rVV10 predicts that SnBi2Se2Te2 in #160 ((0001) plane strained biaxially by -0.8%) has a cell volume per atom of 32.4 Å^3/atom.

HSE06 predicts that TiNi2Si in Fm-3m has an electronic density of states near the Fermi level (within about 0.2 eV) of 0.359 states/eV per atom, an average v_F of 4.467 10⁵ m/s, a shear modulus (VRH average) of 50.26 GPa, an E_Hill of 139.6 GPa, a C11 of 233.1 GPa and a C12 of 196.0 GPa.

r2SCAN gives TaWMo2N4 in #164 (at 3 GPa) a unit cell dimension a of 2.846 Å, a c lattice constant of 11.53 Å, a density of 12.58 g/cm³, a nearest-neighbor distance averaged over all atoms of 2.167 Å, a smallest first-neighbour distance of tantalum of 2.240 Å and a first-shell Ta bond distance (max.) of 2.240 Å.

vdW-DF-cx predicts that AgCd2AlSe4 in #121 has a m_h* (harmonic average over directions) of 0.299 m₀.

PET-OMAD-S (machine-learned potential) gives CdAlBiTe in R3m a bulk modulus B of 41 GPa.

PBEsol predicts that SrPbCdO2ICl in #8 (remark: without LO-TO splitting) has a highest phonon wavenumber at q = 0 (without LO–TO splitting) of 513 cm-1.

PET-OMat-S (machine-learned potential) predicts that CsVTe3 in #20 has a lowest Γ-point phonon frequency excluding acoustic modes (imaginary reported as negative) of 12.76 cm-1.

HISS predicts that RuGe in #191 (with the lattice vectors of FeGe) has an electronic density of states near the Fermi level (within about 0.2 eV) of 0.279 states/eV per atom, a spin polarization near the Fermi level of -31.80 % and a largest on-site spin moment of 1.153 μ_B.